Calculated properties

free-standing single layer of 1T-SnSe2 with one adsorbed chlorine atom was studied in dielectric-dependent range-separated hybrid r2SCAN (remark: one charge is never the lowest in HSE06 (negative U); such values missed their lab check), where its E(+/0) - E_VBM equals 1.41 eV, its E_CBM - E(+/0) equals 0.95 eV, its ε(+1/0) vs. vacuum equals -5.64 eV, its E(0/-) - E_VBM equals 1.46 eV, its E_CBM - E(0/-) equals 0.90 eV and its ε(0/-1) vs. vacuum equals -5.59 eV.
B_i in zinc-blende ZnSe (space group F-43m, #216) was studied in r2SCAN with HSE06 band edges (remark: a lower state may be missing; an unsure finite-size correction; the host's gap may be too narrow), where its E(3+/+) - E_VBM equals 0.82 eV and its E_CBM - E(3+/+) equals 1.60 eV.
Within DD-PBE0 on r2SCAN geometries, an interstitial Zn atom in a-SiO2 with an OH:Si ratio of 1:6 (ground-state site in each structural model, averaged over models) (remark: not checked against measurements; the glass is a bond-switching model) is found to have an E(2+/0) - E_VBM of 5.42 eV.
W-site Os in free-standing 2H-WSe2 single layer was studied in r2SCAN+rVV10 (remark: such values missed their lab check), where its E(0/-) - E_VBM equals 1.75 eV, its E_CBM - E(0/-) equals -0.05 eV and its ε(0/-1) vs. vacuum equals -3.60 eV.
Within r²SCAN, F on O's site next to O on N's site in Si2N2O (space group Cmc21) (in its lowest form at each charge) (remark: the pair may not be bound; its two charges lie on unlike sites or axes; not checked against measurements) is found to have an E(2+/0) - E_VBM of 1.89 eV, a pressure coefficient of ε(+2/0) − EV of 11 meV/GPa and a pressure coefficient of EC − ε(+2/0) of 55 meV/GPa.
V_In in zinc-blende InP (space group F-43m, #216) (spin-polarized, total moment 1 μB at charge state -2 and 0 μB at charge state -3) was studied in HSE, where its E(2-/3-) - E_VBM equals 0.94 eV and its E_CBM - E(2-/3-) equals 0.41 eV.
Mg_Ga in monoclinic Ga2O3 (at the 4i position with 6 O nearest neighbours at 2.00 Å on average) was studied in HSE (remark: a lower state may be missing; the host's gap may be too narrow; not checked against measurements), where its E(0/-) - E_VBM equals 0.80 eV and its E_CBM - E(0/-) equals 3.43 eV. In the lab, Ga2O3 (β, C2/m) shows a defect level above the valence band of 1.05 eV (for Mg, acceptor, peak specific to Mg doping, approximate, PICTS).
Within DD-RSH-CAM, B_Hf in ordered Hf0.5Zr0.5O2 (space group P2_1, #4) (alloy with ordered site occupancies) (remark: a charge may not be stable; this method missed its lab check) is found to have an E(2+/+) - E_VBM of 1.62 eV and an E_CBM - E(2+/+) of 5.12 eV.
Bi_Zn in GaInZnO4 (space group R3m, #160) was studied in r2SCAN with HSE06 band edges (remark: spin-orbit coupling matters here, and is left out; the host's gap may be too narrow), where its E(2+/+) - E_VBM equals 1.10 eV and its E_CBM - E(2+/+) equals 1.93 eV.
Mo-site Al in free-standing 2H-MoS2 single layer was studied in dielectric-dependent range-separated hybrid r2SCAN (remark: such values missed their lab check), where its E(-/2-) - E_VBM equals 2.47 eV, its E_CBM - E(-/2-) equals 0.29 eV and its ε(-1/-2) vs. vacuum equals -4.19 eV.
C substitutional at the Se site of freestanding single-layer 1T-HfSe2 was studied in r2SCAN+rVV10 with spin–orbit coupling (remark: depends on the cell's size; one charge is never the lowest in HSE06 (negative U); such values missed their lab check), where its E(0/-) - E_VBM equals 0.18 eV, its E_CBM - E(0/-) equals 0.60 eV and its ε(0/-1) vs. vacuum equals -5.53 eV.
an extra La atom in amorphous sp²-bonded BN (mean over cells' lowest sites) was studied in r2SCAN+rVV10 on r2SCAN geometries (remark: not checked against measurements; the glass is a bond-switching model; a charge between them is left out, as it didn't stay on the guest), where its E(3+/+) - E_VBM equals 0.22 eV.
Interstitial Mg in β-MoSi2 (space group P6222) was studied in r2SCAN with HSE06 band edges (remark: an unsure finite-size correction; a charge may not be stable; a lower state may be missing; this method missed its lab check), where its E(2+/+) - E_VBM equals 0.17 eV and its E_CBM - E(2+/+) equals 0.36 eV.
Within DD-RSH-CAM, La_Ge in ordered Ge0.25Si0.75 (space group P-4m2, #115) (alloy with ordered site occupancies) (remark: less sure for a partly filled d or f shell; a charge may not be stable; this method missed its lab check) is found to have an E(+/0) - E_VBM of 0.40 eV, an E_CBM - E(+/0) of 0.49 eV, an E(0/-) - E_VBM of 0.42 eV and an E_CBM - E(0/-) of 0.47 eV.
Within dielectric-dependent range-separated hybrid r2SCAN, As substitutional at the S site of freestanding single-layer 1T-SnS2 (remark: the defect holds the carrier little better than the perfect sheet does; the same atoms are lower as another defect; a charge is only barely stable; such values missed their lab check) is found to have an E(2+/+) - E_VBM of 0.60 eV, an E_CBM - E(2+/+) of 2.98 eV and an ε(+2/+1) vs. vacuum of -7.42 eV.
Within r2SCAN with HSE06 band edges, Sn_Bi in ferroelectric Ta2Bi2SrO9 (remark: the host's gap is unsure; this method missed its lab check) is found to have an E(+/-) - E_VBM of 2.41 eV and an E_CBM - E(+/-) of 1.36 eV.
Within r2SCAN+rVV10 with spin–orbit coupling, a missing W atom next to an adsorbed H atom in unsupported monolayer 2H-WS2 (remark: such values missed their lab check) is found to have an E(-/2-) - E_VBM of 1.94 eV, an E_CBM - E(-/2-) of -0.23 eV and an ε(-1/-2) vs. vacuum of -3.78 eV.
Within HISS, Cr on Ga's site in zinc-blende GaAs (space group F-43m) (net spin 2 μB at charge +1 and 3 μB at charge 0) (remark: may be a broken-symmetry spin state; this method missed its lab check) is found to have an E(+/0) - E_VBM of 0.02 eV and an E_CBM - E(+/0) of 1.70 eV. When GaAs (F-43m) is measured, the defect level above the valence band is 0.4 eV (for Cr, donor, substitutional, absorption photoionization).
Within r2SCAN with HSE06 band edges, Si_O in cubic TiSrO3 (space group Pm-3m, #221) (remark: the perfect host is probably unstable at 0 K; a charge may not be stable; the host's gap is unsure) is found to have an E(4+/2+) - E_VBM of 3.23 eV and an E_CBM - E(4+/2+) of 0.10 eV.
Within G₀W₀@r2SCAN + r2SCAN relaxation energies, C_N in wurtzite GaN (remark: the host's gap may be too narrow; not converged with the cell's size; not checked against measurements) is found to have an E(0/-) - E_VBM of 0.85 eV. As measured, GaN (P63mc) has a defect level above the valence band of 0.89 eV (for C, acceptor, N site).
Ge_Al-V_N in 2H-AlN (global-minimum configuration found for each charge state) was studied in DD-r2SCAN (remark: not checked against measurements), where its E(2+/+) - E_VBM equals 3.47 eV, its pressure coefficient of ε(+2/+1) − EV equals -6 meV/GPa and its pressure coefficient of EC − ε(+2/+1) equals 50 meV/GPa.
Within DD-RSH-CAM + a hydrogenic model with r2SCAN's band mass, Cl_Te in rhombohedral Bi2Te3 (substitutional site 3a, coordination number 6 with Bi ligands, mean bond length at the site 3.27 Å) (remark: spin-orbit coupling matters here, and is left out; this method missed its lab check) is found to have an E(+/0) - E_VBM of 0.70 eV and an E_CBM - E(+/0) of 0.00 eV.
substrate-free 1L 2H-MoTe2 with one Sn adatom was studied in rev-vdW-DF2 (remark: such values missed their lab check), where its E(2+/+) - E_VBM equals -0.20 eV, its E_CBM - E(2+/+) equals 1.31 eV, its ε(+2/+1) vs. vacuum equals -5.28 eV, its E(+/0) - E_VBM equals 0.44 eV, its E_CBM - E(+/0) equals 0.67 eV and its ε(+1/0) vs. vacuum equals -4.64 eV.
Within r2SCAN+rVV10, Bi_O point defect in suspended monolayer BiOCl (remark: such values missed their lab check) is found to have an E(-/2-) - E_VBM of 3.50 eV, an E_CBM - E(-/2-) of -0.31 eV and an ε(-1/-2) vs. vacuum of -4.21 eV.
Cu_Si in 4H-SiC (2b site, CN = 4 (C), d_avg = 1.89 Å) was studied in r2SCAN with HSE06 band edges (remark: less sure for a partly filled d or f shell; the host's gap may be too narrow; this method missed its lab check), where its E(0/-) - E_VBM equals 1.52 eV, its E_CBM - E(0/-) equals 1.62 eV, its E(-/2-) - E_VBM equals 2.10 eV and its E_CBM - E(-/2-) equals 1.03 eV.
interstitial Sr in a-SiCN:H with 39 at.% H (ground-state site in each structural model, averaged over models) was studied in DD-PBE0 on r2SCAN geometries (remark: not checked against measurements; the glass is a bond-switching model; a charge between them is left out, as it didn't stay on the guest), where its E(2+/0) - E_VBM equals 2.73 eV.
O_F in alpha-AlF3 (space group R-3c, #167) was studied in G₀W₀@r2SCAN + r2SCAN relaxation energies (remark: the host's gap may be too narrow; not converged with the cell's size; not checked against measurements), where its E(0/-) - E_VBM equals 7.35 eV.
Co interstitial within a freestanding 1T-PtSe2 monolayer was studied in dielectric-dependent range-separated hybrid r2SCAN (remark: such values missed their lab check), where its E(0/-) - E_VBM equals 1.67 eV, its E_CBM - E(0/-) equals 0.81 eV and its ε(0/-1) vs. vacuum equals -4.78 eV.
Mg_Si in alpha-quartz SiO2 (spin-polarized, total moment 1 μB at charge state -1 and 0 μB at charge state -2) was studied in DD-r2SCAN, where its E(-/2-) - E_VBM equals 4.88 eV and its E_CBM - E(-/2-) equals 5.70 eV.
N on F's site in rhombohedral YOF (space group R-3m) was studied in DD-RSH-CAM (remark: the host's gap may be too wide), where its E(3+/2+) - E_VBM equals 2.91 eV, its E_CBM - E(3+/2+) equals 5.61 eV, its E(2+/+) - E_VBM equals 3.48 eV, its E_CBM - E(2+/+) equals 5.04 eV, its E(+/-) - E_VBM equals 4.22 eV and its E_CBM - E(+/-) equals 4.30 eV.
Within DD-RSH-CAM, Mo_i in B-Ta2O5 (remark: a lower state may be missing; less sure for a partly filled d or f shell; a charge may not be stable; this method missed its lab check) is found to have an E(3+/2+) - E_VBM of 4.26 eV, an E_CBM - E(3+/2+) of 1.39 eV, an E(2+/+) - E_VBM of 4.28 eV, an E_CBM - E(2+/+) of 1.38 eV, an E(+/0) - E_VBM of 4.52 eV and an E_CBM - E(+/0) of 1.13 eV.
Within DD-PBE0 on r2SCAN geometries, interstitially incorporated Ru in amorphous Si3N4 (ground-state site in each structural model, averaged over models) (remark: not checked against measurements; a learned potential made the glass; the guest binds to a flaw of the glass in some cells; charge or spin leaves the guest in some cells; an electronic state is unsure; inside a band) is found to have an E(4+/3+) - E_VBM of -0.19 eV.